When Ba2GeS4 [Pnma] is calculated with r2SCAN and r2SCAN+rVV10, the highest LO frequency of the IR-active modes is 441 cm⁻¹.